At the DFT (r2SCAN) level, a Ga atom (bonded to 4 O; 3.30 Å from the defect) at an O vacancy (charge +2; the missing O was bonded to 1 In and 1 Ga; nearest metals In at 2.4 Å, Ga at 2.5 Å, In at 3.0 Å, Ga at 3.3 Å and Zn at 3.3 Å) in amorphous InGaZnO4 of low density (4.75 g/cm³) (remark: such values missed their lab check; a learned potential made the glass; includes a lasting rearrangement of the glass) shows a nuclear quadrupole coupling constant C_Q of ⁷¹Ga of 28.4 MHz and a η_Q of 0.71. At the HSE06 on r2SCAN geometries level, a Ga atom (bonded to 5 O at 1.88 to 2.04 Å) in Ga2O3 (amorphous) (non-defective cell, melt-quench realization 1) (remark: such values missed their lab check; a learned potential made the glass; the sign means little, as η is near 1) shows a nuclear quadrupole coupling constant C_Q of ⁷¹Ga of -4.8 MHz. According to DFT (r2SCAN), a Ga atom (bonded to 4 O; to 5 O without the defect; 2.38 Å from the defect) at interstitial H (charge +1; as a hydroxyl; nearest metals Ga at 2.4 Å, In at 2.7 Å, In at 2.8 Å, Ga at 3.1 Å and Ga at 3.3 Å) in amorphous In-Ga-O with In:Ga = 1:1 (remark: such values missed their lab check; a learned potential made the glass) has a nuclear quadrupole coupling constant C_Q of ⁷¹Ga of -15.2 MHz and a η_Q of 0.11. At the LAK on r2SCAN geometries level, a Ga atom (bonded to 4 O at 1.81 to 1.90 Å) (the higher in coupling of 2 such) in amorphous In-Ga-Zn oxide (In:Ga:Zn = 2:2:1) (defect-free, quenched sample 3) (remark: such values missed their lab check; a learned potential made the glass) shows a nuclear quadrupole coupling constant C_Q of ⁷¹Ga of 18.5 MHz. According to DFT (r2SCAN), a Ga atom (bonded to 5 O; to 6 O without the defect; 2.34 Å from the defect) at an O vacancy (charge 0; the missing O was bonded to 1 In and 3 Ga; nearest metals In at 1.8 Å, Ga at 1.9 Å, Ga at 2.3 Å, Ga at 2.3 Å and Ga at 3.2 Å) in amorphous In-Ga oxide (In:Ga = 1:2) (remark: such values missed their lab check; a learned potential made the glass) has a nuclear quadrupole coupling constant C_Q of ⁷¹Ga of -22.1 MHz and a η_Q of 0.53.